{"formula": "MgNi6As4", "sg": "P-6m2", "xc": "DFT (r2SCAN)", "bulk modulus K [GPa]": 152}
{"formula": "ZrV", "sg": "Fd-3m", "xc": "DFT (r2SCAN)", "bulk modulus K [GPa]": 123}